Cd4 Hg1 Te6 Zn1 (P3m1) / GGA-PBEsol / formation energy -0.33 eV atom⁻¹
Ca2 Ga1 O6 Sb1 (I4/m) / GGA-PBEsol / formation energy -2.29 eV atom⁻¹
MgGeO₃ ilmenite / r²SCAN / formation energy -2.34 eV atom⁻¹; vs measured: MgGeO3 (phase not stated): formation enthalpy -1208.3 kJ/mol, or -2.5046 eV/atom (298 K)
Br2 I4 Na2 Pt1 (P1̄) / PET-MAD-S 1.6+D3(BJ) (machine-learned potential) / formation energy -1.06 eV atom⁻¹